{"compound": "Sn3TeSe8", "space_group": "R-3m", "system": "2D slab, 1-layer", "method": "PBEsol+D3", "electron affinity [eV]": 5.03}